Calculated properties

SCAN+rVV10 gives GeSi2 (P-3m1, No. 164) (-3% biaxial strain in the (0001) plane) a calculated smallest valence-to-conduction band gap at the same k-point of 1.753 eV.

DFT-PBEsol gives ZrHfGeN (P-6m2, No. 187) an elastic constant C33 of 275.5 GPa, an elastic constant C44 of 127.7 GPa, a Poisson's ratio (Hill) of 0.294, a polycrystalline P-wave velocity of 5.418 km/s, a shear sound speed (polycrystalline) of 2.925 km/s and a Debye temperature (elastic) of 392.6 K.

HSE06+D3(BJ) predicts that ZrSn4S5Se5 (P3m1, No. 156) has a calculated smallest valence-to-conduction band gap at the same k-point of 1.600 eV.

SevenNet-l3i5 (machine-learned potential) predicts that AuCaF5 (P-1, No. 2) (-0.5% biaxial strain in the (001) plane) has a volume per atom of 18.2 Å3/atom.

PET-MAD-S 1.6 (machine-learned potential) gives InTi2Hf3 (Cmmm, No. 65) (at 3 GPa) (remark: without LO-TO splitting) a highest Γ-point phonon frequency of 219 cm⁻¹.

WC predicts that AuAgY2Ba2Se2Te4 (Amm2, No. 38) has a conduction-band effective mass of 0.58 mₑ.

DFT-r2SCAN gives AlCs2H5 (P4/mmm, No. 123) a conduction-band effective mass of 0.60 mₑ.

r2SCAN+SOC gives Hf2BC (Amm2) a DOS near EF (about ±0.2 eV) of 0.279 states/eV per atom and an average Fermi velocity of 5.840 10⁵ m/s.